Calculated properties

gas-phase dissociation Y(MeCp)3⁻ → Y(MeCp)2 + MeCp⁻ by ωB97M-V//ωB97X-D3(BJ) (remark: not checked against measurements; more diffuse functions might bind the anion more) → dissociation energy at 0 K 2.69 eV
gas-phase dissociation Rh(dmae)⁻ → Rh⁻ + dmae, dmae: 2-dimethylaminoethoxo by ωB97M-V//ωB97X-D3(BJ) (remark: not checked against measurements; a ground state's spin is unsure; an atom's spin-orbit lowering may be too small) → dissociation energy at 0 K 2.73 eV
cleavage of the free Al(AsH3) cation into Al⁺ and a neutral AsH3 fragment by ωB97M-V//ωB97X-D3(BJ) (remark: not checked against measurements) → dissociation energy at 0 K 0.63 eV
unimolecular decomposition of the free BiOCl cation to Cl + BiO⁺ by ωB97M-V//ωB97X-D3(BJ) (remark: not checked against measurements) → dissociation energy at 0 K 1.61 eV